Simulation summary

Within PBEsol, orthorhombic CuK2Cl (Cmcm, #63) (remark: without LO-TO splitting) is found to have an ω_max(Γ) of 250 1/cm.
NbPd2Al (P4/mmm) was studied in HSE06, where its DOS near EF (about ±0.4 eV) equals 0.485 states/eV per atom.
Within LDA, tetragonal AlGa2N3 (I-4m2, #119) ((110)-plane biaxial strain: -0.75%) is found to have a total energy per atom referenced to zero strain of 1.147 meV/atom and a mean in-plane normal stress in the tension-positive convention of -2.094 GPa.
Within HSE06, monoclinic Mg4GeSe2S3 (Cm, #8) is found to have a V/N of 19.2 Å3/atom.
Within HSE06, trigonal Zr2CN4 (P-3m1, #164) is found to have a mass per unit volume of 4.770 g/cm³, a mean NN distance of 1.723 Å, a lattice constant a of 3.544 Å and a mean Zr-site bond distance (CN = 4) of 2.115 Å.
Within HSE06, orthorhombic Rh2IrRuCa4N4 (Fmmm, #69) is found to have a V/N of 15.8 Å3/atom.
Within rVV10, Pt3Te5Se (R3) is found to have a formation energy from the elements of -0.34 eV per atom.
Within r²SCAN+D3(BJ)+SOC, trigonal SnHfS2Te2 (P3m1, #156) is found to have a calculated band gap of 0.00 eV.
orthorhombic Hf3Se (Cmcm, #63) (same cell size and shape as Ti3Se) was studied in SevenNet-0 (machine-learned potential) (remark: doubtful: it relaxed to a cell whose proportions differ from the given one's by over 8%), where its wavenumber of the lowest-lying optical phonon at the Brillouin zone centre (negative if imaginary) equals 49.66 1/cm.
tetragonal ZnBeSe2 (P-4m2, #115) was studied in PBEsol, where its mass per unit volume equals 4.932 g/cm³, its mean NN distance equals 2.296 Å, its average distance d_avg from Zn to the 4 nearest atoms equals 2.416 Å and its average distance d_avg from Be to the 4 nearest atoms equals 2.256 Å.
Within PBEsol, cubic ScGd3O (Pm-3m, #221) (at 4.5 GPa) (remark: not the ground state) is found to have a wavenumber of the lowest-lying optical phonon at the Brillouin zone centre (negative if imaginary) of 100.8 1/cm.
B2NP (Pmc21) was studied in PET-OMAD-S (machine-learned potential), where its Debye temperature derived from elastic moduli equals 1259 K.
Within PET-OMat-S (machine-learned potential), cubic Ni4LaMg (F-43m, #216) is found to have a formation energy from the elements of -0.32 eV per atom.
monoclinic Al3ZnSr2 (Cm, #8) was studied in PBEsol, where its K0 equals 46 GPa.
hexagonal Ru2Nb (P63/mmc, #194) was studied in PET-OMat-S (machine-learned potential), where its V/N equals 15.2 Å3/atom.
Within PBEsol, CaMgAgY (F-43m) is found to have a formation energy from the elements of -0.15 eV per atom.
cubic Ru (Fm-3m, #225) was studied in HSE12s (remark: doubtful: it includes the strain energy of another functional's geometry), where its energy relative to hcp equals 120.5 meV/atom.
Within SCAN0, MgB2C2 (Pnnm) (remark: doubtful: the step to a band edge, which was taken from another method's bands, may not hold here) is found to have a calculated band gap of 3.14 eV.
Within r2SCAN, tetragonal GaCu2BSe4 (I-4, #82) is found to have an aggregate shear-wave velocity VS of 2.670 km/s and a Debye temperature derived from elastic moduli of 330.4 K.
tetragonal Pt2TaMg (P4/mmm, #123) was studied in vdW-DF-C09, where its V/N equals 15.7 Å3/atom.
MoIr2Zn (Cmmm) was studied in r2SCAN, where its lattice constant a equals 3.983 Å, its b-axis length equals 3.987 Å, its unit-cell parameter c equals 7.154 Å, its mass per unit volume equals 15.95 g/cm³, its mean NN distance equals 2.666 Å and its average distance d_avg from Mo to the 12 nearest atoms equals 2.739 Å.
CuCdGaS3 (Cm) was studied in PBE0, where its calculated band gap equals 2.11 eV.
TaWS2Se2 (P3m1) (+2% biaxial strain in the (0001) plane) was studied in rVV10, where its DOS near EF (about ±0.2 eV) equals 0.480 states/eV per atom, its total energy per atom referenced to zero strain equals 11.08 meV/atom and its mean in-plane normal stress in the tension-positive convention equals 4.182 GPa.
orthorhombic In9Zr2Hf (Fmmm, #69) was studied in r²SCAN+SOC, where its V/N equals 22.2 Å3/atom.